Simulation summary

According to PBEsol, ordered Sn0.5Si0.5O2 [F-43m] has a theoretical bandgap energy of 2.96 eV. At the LDA level, Cl4 H2 Sn2 [P2_1/c] (external pressure of 2 GPa) shows a theoretical bandgap energy of 3.13 eV. At the HSE06 level, Ge3 Pb1 Se6 [Pm] (applied [100]–[010] shear of +2.25%) shows a theoretical bandgap energy of 0.00 eV. According to N12, As3 Cs2 P1 Ru4 [Amm2] has a theoretical bandgap energy of 0.00 eV. According to LDA (VWN), ordered RuGe0.4Si0.6 [P2/m] has a theoretical bandgap energy of 0.00 eV. According to HLE17, K2 O4 P1 Tl1 [Imm2] (+1.5% biaxial strain parallel to (001), zero out-of-plane strain) has a theoretical bandgap energy of 4.87 eV. At the LDA level, Cd2 Y1 [Cmcm] shows a theoretical bandgap energy of 0.00 eV. According to evGW@r2SCAN, Mg3In2O6 [R3m] has a theoretical bandgap energy of 3.62 eV. At the LDA (VWN) level, W2 Zr3 [I4/mmm] shows a theoretical bandgap energy of 0.00 eV. At the MVS level, C3 Ge3 Si2 [P-6m2] shows a theoretical bandgap energy of 0.40 eV. According to HSE12s, Ni5BiIn9 [P31m] has a theoretical bandgap energy of 0.00 eV. At the HSE06 level, pyrochlore indium disilicate shows a theoretical bandgap energy of 3.78 eV.